Compound & Space group & Case & Functional & Remark & Result \\
\hline
AlN (wurtzite), Sc content 33.3% of all cation sites, adjacent basal planes filled in turn by Sc & - & Al₃₂Sc₁₆N₄₈ supercell, cell shape and volume relaxed to zero stress & r2SCAN+rVV10 & this method missed its lab check & optical permittivity perpendicular to c 5.07; optical permittivity along c 5.07 \\
reaction WF₃Cl₂(g) + e⁻ → WF₃Cl⁺(g) + Cl⁻(g) + e⁻ & - & - & B2GP-PLYP-D3(BJ)//ωB97X-D3(BJ) & not checked against measurements & thermochemical threshold energy at 0 K 8.41 eV \\
gas-phase ion-pair process e⁻ + Si(NH₂)₄ → Si(NH₂)₃⁺ + NH₂⁻ + e⁻ & - & - & PBE0-D3(BJ)//ωB97X-D3(BJ) & not checked against measurements & thermochemical threshold energy at 0 K 9.52 eV \\
a free-standing (111) film of 4 cation layers cut from cubic P-43m HfO2 & - & bare, held to its symmetry & LDA on r2SCAN+rVV10 geometries & not checked against measurements & energy of the crystal that it was cut from relative to the bulk monoclinic (P21/c) phase 127.7 meV per cation \\
Ti–ligand bond scission in Ti(CH₃C(CH₂)CH₃)(CH₃)Cl₂* giving Ti(CH₃)Cl₂* + CH₃C(CH₂)CH₃* over Al-terminated Al₃Ti(110) & - & - & optB88-vdW//rev-vdW-DF2 & the same calculation in rev-vdW-DF2 missed its lab check; the saddle is mainly another motion than the bond's breaking & activation barrier from the adsorbed reactant 0.75 eV \\
MgO & - & Bi-on-Mg substitution, defect charge +1, conc. 1E20 cm-3, temp. 300 K, relaxation-time approx., w/o free-carrier scattering & PBEsol (partly with r2SCAN force constants) + T-matrix and Boltzmann transport & the same calculation in r2SCAN missed its lab check on dopants that give free carriers; the defect's scattering is probably a little low & phonon frequency (below which 50% of the heat is carried) 6.6 THz; phonon mean free path (below which 50% of the heat is carried) 17 nm \\
exchange reaction C₇H₆O₃ + [SiO(OH)₃]⁻ ⇌ H₂O + [Si(C₇H₄O₃)(OH)₃]⁻ in aq. solution & - & ligand, in any protonation state: salicylate & r2SCAN-D4/SMD//B3LYP-D4 with 12 explicit outer waters & not checked against measurements, and ωB97M-V/SMD's mean absolute error on binding constants is 1.8 log units & log10 of the equilibrium constant at 25 °C -0.1 \\
a Si dangling bond (backed by three O) near the interface of SiO2 on the polar faces of 4H-SiC & - & 4.6 Å into the amorphous SiO2 from interface 1, the Si face, (0001), of 4H-SiC against SiO2, total charge 0, reaction: Si-H + NH3 → Si-NH2 + H2 & HISS & one path at one site in one model; an end point may not be fully relaxed; the path dips below its start; not checked against measurements & reaction energy (final less initial state) -0.44 eV \\
zinc-blende BP & - & Ta at an interstitial site & DD-RSH-CAM & a lower state may be missing; spin-orbit coupling matters here, and is left out; less sure for a partly filled d or f shell; this method missed its lab check & transition level above valence band (+1/0) 1.14 eV; transition level below conduction band (+1/0) 0.81 eV; transition level above valence band (0/-1) 1.54 eV; transition level below conduction band (0/-1) 0.41 eV \\
rutile GeO2 & P42/mnm & Si on Ge's site next to a vacancy of Ge, in its lowest form at each charge & DD-r2SCAN & the supercell may bias an open shell's anisotropy; not checked against measurements & lowest principal value of the elastic dipole (positive if it expands the crystal) (charge -2, Fermi level at the valence band top) -8.3 eV; middle principal value of the elastic dipole (positive if it expands the crystal) (charge -2, Fermi level at the valence band top) 4.1 eV; highest principal value of the elastic dipole (positive if it expands the crystal) (charge -2, Fermi level at the valence band top) 9.6 eV \\
Ti substituting for Si at the asymmetric 82° grain boundary (-1 3 -2)/(-1 0 1) in C54 TiSi2 & - & lowest arrangement found, 2.48 antisite atoms per nm², with a the shortest axis and c the longest & PBEsol & not checked against measurements & segregation energy from a substitutional site in bulk TiSi2 (negative if bound) (mean per antisite atom) -1.76 eV \\
gaseous [W(OMe)5]2 & - & - & r2SCAN-D4//PBE0-D3(BJ) & a ground state's spin is unsure & energy of the singlet relative to the triplet -59.6 kJ/mol \\